Computed values

PBE+U run on LiFeRhF6 (P42nm) finished: theoretical gap between occupied and unoccupied bands at the sampled k-points (may overestimate the band gap, reported as 0 below 0.1 eV) = 1.83 eV
r2SCAN meta-GGA run on monoclinic MnNiAs2O6 (C2/c, monoclinic) finished: theoretical gap between occupied and unoccupied bands at the sampled k-points (may overestimate the band gap, reported as 0 below 0.1 eV) = 0.92 eV
PBE+U run on monoclinic Pb3FeTa2O9 (Cm, monoclinic) finished: theoretical gap between occupied and unoccupied bands at the sampled k-points (may overestimate the band gap, reported as 0 below 0.1 eV) = 2.33 eV
PBE+U run on orthorhombic EuAg6In6 (Immm, orthorhombic) finished: theoretical gap between occupied and unoccupied bands at the sampled k-points (may overestimate the band gap, reported as 0 below 0.1 eV) = 0.00 eV
PBE+U run on monoclinic Ba2Mn3O5 (C2/m, monoclinic) finished: theoretical gap between occupied and unoccupied bands at the sampled k-points (may overestimate the band gap, reported as 0 below 0.1 eV) = 0.88 eV
r2SCAN meta-GGA run on trigonal NaSrNiF6 (P-31c, trigonal) finished: theoretical gap between occupied and unoccupied bands at the sampled k-points (may overestimate the band gap, reported as 0 below 0.1 eV) = 0.00 eV
DFT (PBE) run on cubic V6Ni16P7 (Fm-3m, cubic) finished: theoretical gap between occupied and unoccupied bands at the sampled k-points (may overestimate the band gap, reported as 0 below 0.1 eV) = 0.00 eV
r2SCAN meta-GGA run on orthorhombic Co2SiO5 (Cmc2_1, orthorhombic) finished: theoretical gap between occupied and unoccupied bands at the sampled k-points (may overestimate the band gap, reported as 0 below 0.1 eV) = 0.93 eV
PBE+U run on hexagonal Zn4InCrO7 (P6_3/mmc, hexagonal) finished: theoretical gap between occupied and unoccupied bands at the sampled k-points (may overestimate the band gap, reported as 0 below 0.1 eV) = 0.00 eV
PBE+U run on orthorhombic SrInVO4 (Pnma, orthorhombic) finished: theoretical gap between occupied and unoccupied bands at the sampled k-points (may overestimate the band gap, reported as 0 below 0.1 eV) = 1.60 eV
PBE+U run on orthorhombic SrTi2Mn2O9 (Pmmn, orthorhombic) finished: theoretical gap between occupied and unoccupied bands at the sampled k-points (may overestimate the band gap, reported as 0 below 0.1 eV) = 0.71 eV
PBE+U run on monoclinic Cs4Co2O5 (C2/c, monoclinic) finished: theoretical gap between occupied and unoccupied bands at the sampled k-points (may overestimate the band gap, reported as 0 below 0.1 eV) = 1.76 eV
PBE+U run on tetragonal NaLi2VO3 (P4_2/mnm, tetragonal) finished: theoretical gap between occupied and unoccupied bands at the sampled k-points (may overestimate the band gap, reported as 0 below 0.1 eV) = 1.19 eV
PBE+U run on orthorhombic GdLaCu2Ge4 (Immm, orthorhombic) finished: theoretical gap between occupied and unoccupied bands at the sampled k-points (may overestimate the band gap, reported as 0 below 0.1 eV) = 0.00 eV
DFT (PBE) run on monoclinic Sr2Ni2In (C2/c, monoclinic) finished: theoretical gap between occupied and unoccupied bands at the sampled k-points (may overestimate the band gap, reported as 0 below 0.1 eV) = 0.00 eV
r2SCAN meta-GGA run on orthorhombic WCrO4 (Cmmm, orthorhombic) finished: theoretical gap between occupied and unoccupied bands at the sampled k-points (may overestimate the band gap, reported as 0 below 0.1 eV) = 0.00 eV